DFT results

Q: What does r²SCAN+rVV10 give for Cu3NbPdS4 (I222)?
A: The mass density is 5.39 g/cm3, the E_compound − E_competing phases is 92 meV per atom and the atomisation energy per atom is 4.54 eV atom⁻¹.

Task: estimate the r²SCAN+rVV10 result for CuVSe2 (I-42d).
Answer: average volume per atom 21.7 Å³/atom